Simulation summary

Formula, Space group, Functional, Birefringence at 589 nm (if below the direct band gap), Index of refraction at λ = 589 nm (if hν is below the direct bandgap)
LiBeP, P4/nmm, "r²SCAN+rVV10 with independent particles and HSE06's gap, at 589 nm", 0.148, 3.02
K4SeS, P4/mmm, "r²SCAN with independent particles and HSE06's gap, at 589 nm", 0.002, 1.85
gallium monoxide (GaO), Cmc2_1, "r²SCAN+rVV10 with independent particles and HSE06's gap, at 589 nm", 0.233, 2.03
K3Nb3O6(BO3)2, P31m, "r²SCAN with independent particles and HSE06's gap, at 589 nm", 0.001, 2.03